Simulation summary

formula; space group; theory; direction-averaged plasma frequency [eV]
ditungsten boride; I4/mcm; r2SCAN, from the Fermi surface; 6.04
AgAl3; Pmmn; r2SCAN, from the Fermi surface; 8.01
Y4Sb3S; R-3m; r2SCAN+rVV10, from the Fermi surface; 3.01
strontium disilicide; P-3m1; r2SCAN, from the Fermi surface; 2.99
β-Ta2H; C222; r2SCAN, from the Fermi surface; 5.95
TlSn2Te3; P-3m1; r2SCAN+rVV10, from the Fermi surface; 3.34
Sc2Ni3Si; R-3m; r2SCAN, from the Fermi surface; 4.50
HfZr3O; Pm-3m; r2SCAN, from the Fermi surface; 4.63
Ta5Al3C; P6_3/mcm; r2SCAN, from the Fermi surface; 2.89
Zr5Si3N; P6_3/mcm; r2SCAN, from the Fermi surface; 2.62
Ti2NbBi; P4/mmm; r2SCAN, from the Fermi surface; 3.87
CaMg4Au2; P4_2/mnm; r2SCAN, from the Fermi surface; 5.00
CaNb2Tc3; P4/mmm; r2SCAN, from the Fermi surface; 5.21
ψ-Au3In2; -; r2SCAN, from the Fermi surface; 6.88
SrMgIn3; I-4m2; r2SCAN, from the Fermi surface; 4.27
RuPt8; I4/mmm; r2SCAN, from the Fermi surface; 6.01
Sr5Ga3; I4/mcm; r2SCAN, from the Fermi surface; 1.69
TiTe5; Cmcm; r2SCAN, from the Fermi surface; 2.34
Tl2Nb3Se6; R32; r2SCAN, from the Fermi surface; 1.86
dibarium nitride; R-3m; r2SCAN+rVV10, from the Fermi surface; 2.16
D022 HfGa3; I4/mmm; r2SCAN, from the Fermi surface; 5.52
CsPd4Sb12; Im-3; r2SCAN, from the Fermi surface; 3.71
AuIn; Pm-3m; r2SCAN, from the Fermi surface; 9.48
NbNiSi; Pnma; r2SCAN, from the Fermi surface; 2.61
ScAuAl2; Cmcm; r2SCAN, from the Fermi surface; 3.60
Hf3ZrN4; P63/mmc; r2SCAN, from the Fermi surface; 3.95
Sc2AgAl; Fm-3m; r2SCAN, from the Fermi surface; 3.48
MoSi2-type Ti2Pd; I4/mmm; r2SCAN+rVV10, from the Fermi surface; 4.62